Computed values

MS-PBEl run on Ag₂NbO₄Tl in I4̄2m finished: formation energy from the elements = -1.2 eV atom⁻¹